{"compound": "I6 Li3 Sc1", "space_group": "C2", "method": "r²SCAN shifted to the HSE06 gap + spin-orbit coupling", "direct absorption edge (α = 1 μm⁻¹) [eV]": 3.17, "calculated optical absorption onset relative to E_g [eV]": 0.14, "direct absorption edge (α = 10 μm⁻¹) [eV]": 3.39, "absorption coefficient at 589 nm from direct transitions [per μm]": 0.00, "ideal solar cell efficiency for a 0.5 μm thick absorber with direct absorption only [%]": 2.8}
{"compound": "Cl5 K2 Rb1 Zn1", "space_group": "I4/mcm", "method": "r²SCAN+rVV10 shifted to the HSE06 gap", "direct absorption edge (α = 1 μm⁻¹) [eV]": 5.88, "calculated optical absorption onset relative to E_g [eV]": 0.17, "direct absorption edge (α = 10 μm⁻¹) [eV]": 6.84, "absorption coefficient at 589 nm from direct transitions [per μm]": 0.00, "ideal solar cell efficiency for a 0.5 μm thick absorber with direct absorption only [%]": 0.0}
{"compound": "CsC2AsH6Se2", "space_group": "C2/c", "method": "r²SCAN shifted to the HSE06 gap", "direct absorption edge (α = 1 μm⁻¹) [eV]": 3.47, "calculated optical absorption onset relative to E_g [eV]": 0.03, "direct absorption edge (α = 10 μm⁻¹) [eV]": 3.89, "absorption coefficient at 589 nm from direct transitions [per μm]": 0.00, "ideal solar cell efficiency for a 0.5 μm thick absorber with direct absorption only [%]": 1.4}
{"compound": "N3 Nb1 Sr2", "space_group": "C2/c", "method": "r²SCAN shifted to the HSE06 gap", "direct absorption edge (α = 1 μm⁻¹) [eV]": 3.42, "calculated optical absorption onset relative to E_g [eV]": 0.06, "direct absorption edge (α = 10 μm⁻¹) [eV]": 3.56, "absorption coefficient at 589 nm from direct transitions [per μm]": 0.00, "ideal solar cell efficiency for a 0.5 μm thick absorber with direct absorption only [%]": 1.6}
{"compound": "Li1 Nb1 O6 Sr3", "space_group": "R-3c", "method": "r²SCAN shifted to the HSE06 gap", "direct absorption edge (α = 1 μm⁻¹) [eV]": 5.08, "calculated optical absorption onset relative to E_g [eV]": 0.19, "direct absorption edge (α = 10 μm⁻¹) [eV]": 5.30, "absorption coefficient at 589 nm from direct transitions [per μm]": 0.00, "ideal solar cell efficiency for a 0.5 μm thick absorber with direct absorption only [%]": 0.0}
{"compound": "KDy(C2O4)(SO4)·H2O", "space_group": "P2_1/c", "method": "r²SCAN+rVV10 shifted to the HSE06 gap", "remark": "4f levels left out", "direct absorption edge (α = 1 μm⁻¹) [eV]": 5.22, "calculated optical absorption onset relative to E_g [eV]": 0.16, "direct absorption edge (α = 10 μm⁻¹) [eV]": 6.46, "absorption coefficient at 589 nm from direct transitions [per μm]": 0.00, "ideal solar cell efficiency for a 0.5 μm thick absorber with direct absorption only [%]": 0.0}
{"compound": "Cr2 Mg1 O8 P2", "space_group": "P-1", "method": "r²SCAN+U shifted to the HSE06 gap", "direct absorption edge (α = 1 μm⁻¹) [eV]": 3.98, "calculated optical absorption onset relative to E_g [eV]": 0.20, "direct absorption edge (α = 10 μm⁻¹) [eV]": 6.80, "absorption coefficient at 589 nm from direct transitions [per μm]": 0.00, "ideal solar cell efficiency for a 0.5 μm thick absorber with direct absorption only [%]": 0.1}
{"compound": "Bi5 Co1 Fe4 O15", "space_group": "P1", "method": "r²SCAN+U shifted to the HSE06 gap", "direct absorption edge (α = 1 μm⁻¹) [eV]": 3.32, "calculated optical absorption onset relative to E_g [eV]": 0.21, "direct absorption edge (α = 10 μm⁻¹) [eV]": 3.44, "absorption coefficient at 589 nm from direct transitions [per μm]": 0.00, "ideal solar cell efficiency for a 0.5 μm thick absorber with direct absorption only [%]": 2.2}
{"compound": "Br3 Eu1 Fr1", "space_group": "Cmcm", "method": "r²SCAN+rVV10 shifted to the HSE06 gap", "direct absorption edge (α = 1 μm⁻¹) [eV]": 3.20, "calculated optical absorption onset relative to E_g [eV]": 0.05, "direct absorption edge (α = 10 μm⁻¹) [eV]": 7.55, "absorption coefficient at 589 nm from direct transitions [per μm]": 0.00, "ideal solar cell efficiency for a 0.5 μm thick absorber with direct absorption only [%]": 2.8}
{"compound": "C32H28F6N8O4Zn", "space_group": "P-1", "method": "r²SCAN+rVV10 shifted to the HSE06 gap", "direct absorption edge (α = 1 μm⁻¹) [eV]": 5.27, "calculated optical absorption onset relative to E_g [eV]": 0.02, "direct absorption edge (α = 10 μm⁻¹) [eV]": 5.42, "absorption coefficient at 589 nm from direct transitions [per μm]": 0.00, "ideal solar cell efficiency for a 0.5 μm thick absorber with direct absorption only [%]": 0.0}
{"compound": "Al1 Ba1 Ga1 Se4", "space_group": "P4/nbm", "method": "r²SCAN+rVV10 shifted to the HSE06 gap", "direct absorption edge (α = 1 μm⁻¹) [eV]": 3.37, "calculated optical absorption onset relative to E_g [eV]": 0.49, "direct absorption edge (α = 10 μm⁻¹) [eV]": 3.90, "absorption coefficient at 589 nm from direct transitions [per μm]": 0.00, "ideal solar cell efficiency for a 0.5 μm thick absorber with direct absorption only [%]": 1.7}
{"compound": "F3 O1 V1", "space_group": "Pm", "method": "r²SCAN+rVV10 shifted to the HSE06 gap", "direct absorption edge (α = 1 μm⁻¹) [eV]": 5.08, "calculated optical absorption onset relative to E_g [eV]": 0.35, "direct absorption edge (α = 10 μm⁻¹) [eV]": 5.36, "absorption coefficient at 589 nm from direct transitions [per μm]": 0.00, "ideal solar cell efficiency for a 0.5 μm thick absorber with direct absorption only [%]": 0.0}
{"compound": "Sr2LaNbO6", "space_group": "C2/m", "method": "r²SCAN shifted to the HSE06 gap", "direct absorption edge (α = 1 μm⁻¹) [eV]": 5.06, "calculated optical absorption onset relative to E_g [eV]": 0.39, "direct absorption edge (α = 10 μm⁻¹) [eV]": 5.32, "absorption coefficient at 589 nm from direct transitions [per μm]": 0.00, "ideal solar cell efficiency for a 0.5 μm thick absorber with direct absorption only [%]": 0.0}
{"compound": "Cl4 Pb1 Zn1", "space_group": "I4_1/amd", "method": "r²SCAN shifted to the HSE06 gap + spin-orbit coupling", "direct absorption edge (α = 1 μm⁻¹) [eV]": 4.36, "calculated optical absorption onset relative to E_g [eV]": 0.14, "direct absorption edge (α = 10 μm⁻¹) [eV]": 4.41, "absorption coefficient at 589 nm from direct transitions [per μm]": 0.00, "ideal solar cell efficiency for a 0.5 μm thick absorber with direct absorption only [%]": 0.0}
{"compound": "Cs3H2Br", "space_group": "P-3m1", "method": "r²SCAN+rVV10 shifted to the HSE06 gap", "direct absorption edge (α = 1 μm⁻¹) [eV]": 3.81, "calculated optical absorption onset relative to E_g [eV]": 0.11, "direct absorption edge (α = 10 μm⁻¹) [eV]": 4.23, "absorption coefficient at 589 nm from direct transitions [per μm]": 0.00, "ideal solar cell efficiency for a 0.5 μm thick absorber with direct absorption only [%]": 0.3}
{"compound": "C2H7AgN6O", "space_group": "P21/c", "method": "r²SCAN+rVV10 shifted to the HSE06 gap", "direct absorption edge (α = 1 μm⁻¹) [eV]": 4.52, "calculated optical absorption onset relative to E_g [eV]": 0.00, "direct absorption edge (α = 10 μm⁻¹) [eV]": 4.83, "absorption coefficient at 589 nm from direct transitions [per μm]": 0.00, "ideal solar cell efficiency for a 0.5 μm thick absorber with direct absorption only [%]": 0.0}